Computed values

bulk SiGe (F-43m) in which 1.56% of the germanium sites are occupied by oxygen (impurity density 3.7×10²⁰ cm⁻³), ordered alloy, periodic array of neutral dopants, at the undoped r2SCAN lattice, site symmetry mm2, no spin-orbit coupling | LAK on r²SCAN geometries (remark: not checked against measurements) | calculated band gap of the undoped host: 1.111 eV
S-doped Si (Fd-3m, 3.9×10²⁰ cm⁻³, 0.781 at.% substitutional S), periodic dopants in the neutral charge state, lattice vectors of the r2SCAN-relaxed undoped host, spin-orbit effects omitted | LAK on r²SCAN geometries (remark: not checked against measurements) | calculated band gap of the undoped host: 1.136 eV
GaN (space group P63mc) doped with 2.7×10²¹ cm⁻³ Pb (6.25% of the Ga sublattice), periodic dopants in the neutral charge state, lattice vectors of the r2SCAN-relaxed undoped host, spin-orbit effects omitted | LAK on r²SCAN geometries (remark: not checked against measurements) | calculated band gap of the undoped host: 2.704 eV
Se-substituted InN (P63mc, N-site dopant fraction 2.78%, dopant density 8.9×10²⁰ cm⁻³), periodic dopants in the neutral charge state, lattice vectors of the r2SCAN-relaxed undoped host, spin-orbit effects omitted | r²SCAN (remark: not checked against measurements) | calculated band gap of the undoped host: 0.069 eV
ZnO (space group P63mc) doped with 2.6×10²¹ cm⁻³ Pb (6.25% of the Zn sublattice), periodic dopants in the neutral charge state, lattice vectors of the r2SCAN-relaxed undoped host, spin-orbit effects omitted | HSE06 on r²SCAN geometries (remark: not checked against measurements) | calculated band gap of the undoped host: 2.514 eV | calculated gap between the doped cell's filled and empty bands (at the sampled k-points): 2.196 eV
Si3Ge (P-4m2) containing 1.5×10²¹ Pb atoms/cm³ in place of 4.17% of the Si atoms, chemically ordered alloy, supercell of neutral dopants, mm2 dopant site with 2 Si and 2 Ge nearest neighbors, lattice constants from undoped r2SCAN, SOC not included | HSE06 on r²SCAN geometries (remark: not checked against measurements) | calculated band gap of the undoped host: 0.905 eV
MgZnO2 (Pmc21) with Zr on 6.25% of the Zn sites (1.3×10²¹ cm⁻³), ordered alloy, periodic array of neutral dopants, at the undoped r2SCAN lattice, no spin-orbit coupling | HSE06 on r²SCAN geometries (remark: not checked against measurements) | calculated band gap of the undoped host: 3.844 eV | calculated gap between the doped cell's filled and empty bands (at the sampled k-points): 1.178 eV
HfS2 (P-3m1) with 11.1% of the Hf sites occupied by V (1.7×10²¹ cm⁻³), layered bulk, neutral dopants in a periodic supercell, undoped r2SCAN+rVV10 lattice parameters, without SOC | HSE06 on r²SCAN+rVV10 geometries (remark: not checked against measurements) | calculated band gap of the undoped host: 1.851 eV | calculated gap between the doped cell's filled and empty bands (at the sampled k-points): 0.555 eV
bulk AlAs (F-43m) in which 3.12% of the arsenic sites are occupied by tellurium (impurity density 6.8×10²⁰ cm⁻³), periodic dopants in the neutral charge state, lattice vectors of the r2SCAN-relaxed undoped host, spin-orbit effects omitted | TASK on r²SCAN geometries (remark: not checked against measurements) | calculated band gap of the undoped host: 2.451 eV
F-doped 2H-WSe2 (P63/mmc) with 1% of Se sites substituted (3.2×10²⁰ cm⁻³), bulk layered crystal, periodic neutral dopants, undoped r2SCAN+rVV10 lattice, site symmetry m, no SOC | r²SCAN on r²SCAN+rVV10 geometries (remark: not checked against measurements) | calculated band gap of the undoped host: 1.136 eV
3C-SiC (F-43m) with Ti on 3.12% of the Si sites (1.5×10²¹ cm⁻³), periodic array of neutral dopants, at the undoped r2SCAN lattice, no spin-orbit coupling | r²SCAN (remark: not checked against measurements) | calculated band gap of the undoped host: 1.720 eV | calculated gap between the doped cell's filled and empty bands (at the sampled k-points): 1.831 eV
BP (F-43m) with Mg on 3.12% of the B sites (1.3×10²¹ cm⁻³), periodic array of neutral dopants, at the undoped r2SCAN lattice, no spin-orbit coupling | TASK on r²SCAN geometries (remark: not checked against measurements) | calculated band gap of the undoped host: 1.479 eV
InP (F-43m) with B on 3.12% of the In sites (6.1×10²⁰ cm⁻³), periodic array of neutral dopants, at the undoped r2SCAN+rVV10 lattice, no spin-orbit coupling | LAK on r²SCAN geometries (remark: not checked against measurements) | calculated band gap of the undoped host: 1.599 eV | calculated gap between the doped cell's filled and empty bands (at the sampled k-points): 1.392 eV
MgZnO2 (Pmc21) with 12.5% of the Zn sites occupied by Si (2.6×10²¹ cm⁻³), ordered alloy host, neutral dopants in a periodic supercell, lattice fixed at undoped r2SCAN values, Cs site, without spin-orbit coupling | HSE06 on r²SCAN geometries (remark: not checked against measurements) | calculated band gap of the undoped host: 3.845 eV
Zn2SnO4 (P4122) doped with 3.1×10^21 cm^-3 Sb on Zn sites (12.5% substitution), dopants: neutral and periodic, site neighbors: 4 O, lattice: undoped r2SCAN, site symmetry: 2, SOC: off | TASK on r²SCAN geometries (remark: not checked against measurements) | calculated band gap of the undoped host: 2.893 eV
bulk InSb (F-43m) in which 6.25% of the indium sites are occupied by zinc (impurity density 9.0×10²⁰ cm⁻³), periodically repeated neutral impurity, at the pure host's r2SCAN+rVV10 lattice constants, SOC not included | TASK on r²SCAN geometries (remark: not checked against measurements) | calculated band gap of the undoped host: 0.421 eV
Mo-doped In2O3 (Ia-3, 9.5×10²⁰ cm⁻³, 3.12% of In sites substituted), dopants: neutral and periodic, site neighbors: 6 O, lattice: undoped r2SCAN, site symmetry: -3, SOC: off | HSE06 on r²SCAN geometries (remark: not checked against measurements) | calculated band gap of the undoped host: 2.587 eV
S-doped 2H-MoSe2 (P63/mmc) with 2.08% of Se sites substituted (6.7×10²⁰ cm⁻³), layered bulk, neutral dopants in a periodic supercell, undoped r2SCAN+rVV10 lattice parameters, without SOC | LAK on r²SCAN+rVV10 geometries (remark: not checked against measurements) | calculated band gap of the undoped host: 1.062 eV | calculated gap between the doped cell's filled and empty bands (at the sampled k-points): 1.063 eV
bulk AlAs (F-43m) in which 3.12% of the arsenic sites are occupied by oxygen (impurity density 6.8×10²⁰ cm⁻³), periodically repeated neutral impurity with 3m point symmetry, at the pure host's r2SCAN lattice constants, SOC not included | HSE06 on r²SCAN geometries (remark: not checked against measurements) | calculated band gap of the undoped host: 2.086 eV
thallium-doped β-Ga2O3 (C2/m) at a doping level of 6.3×10²⁰ cm⁻³ (1.67% of the gallium sites), ordered array of neutral impurities, 6 nearest-neighbor O, pure host's r2SCAN lattice, local symmetry Cs, spin-orbit coupling neglected | LAK on r²SCAN geometries (remark: not checked against measurements) | calculated band gap of the undoped host: 3.245 eV
bulk GaP (F-43m) in which 3.12% of the phosphorus sites are occupied by silicon (impurity density 7.7×10²⁰ cm⁻³), periodic dopants in the neutral charge state, lattice vectors of the r2SCAN-relaxed undoped host, spin-orbit effects omitted | LAK on r²SCAN geometries (remark: not checked against measurements) | calculated band gap of the undoped host: 2.245 eV
MgZnO2 (Pmc21) with 6.25% of the O sites occupied by Cl (2.6×10²¹ cm⁻³), ordered alloy, periodic array of neutral dopants, site beside 2 Mg and 2 Zn, at the undoped r2SCAN lattice, site symmetry m, no spin-orbit coupling | HSE06 on r²SCAN geometries (remark: not checked against measurements) | calculated band gap of the undoped host: 3.845 eV
InGaZnO4 (R3m) with Re on 11.1% of the Zn sites (1.4×10²¹ cm⁻³), crystal with Ga and Zn in separate layers, periodic array of neutral dopants, at the undoped r2SCAN lattice, site symmetry 1, no spin-orbit coupling | r²SCAN (remark: not checked against measurements) | calculated band gap of the undoped host: 1.749 eV